DFT results

* GaAl2PAs2 (#156), under uniaxial strain of +0.75% in the [0001] direction: LDA directionally averaged hole effective mass (harmonic mean) 0.160 m0
* Cd8Se3Te5 (Pm), -2.4% uniaxial strain along [010]: r²SCAN longest Te–neighbour distance in the first coordination sphere 2.845 angstrom, average strain perpendicular to the loading direction 0.816 %
* Ir3Pd (Pm-3m): GGA-PBEsol volume per atom 14.2 Å³/atom
* Li4ZnGeO4 (C2/m): MACE-MPA-0 (machine-learned potential) (remark: without LO-TO splitting) highest Γ-point phonon frequency 723 cm^-1
* Mo4S3Se5 (#156): r²SCAN (remark: doubtful: it includes the strain energy of another functional's geometry) formation energy from the elements -0.81 eV per atom
* TaNbN2 (#187), ordered P-6m2 structure with 25% unlike-atom pairs: GGA-PBE (remark: doubtful: it includes the strain energy of another functional's geometry) relative energy taking the P-3m1 atomic ordering with 25% unlike-species pairs as zero 0.370 meV atom⁻¹
* CoNiPI (P3m1): revPBE (remark: doubtful: it relaxed to a cell whose proportions differ from the given one's by over 8%) volume per atom 24.4 Å³/atom
* Sr4Al2TaNbO12 (#139): GGA-PBE (remark: without LO-TO splitting) highest Γ-point phonon frequency 924 cm^-1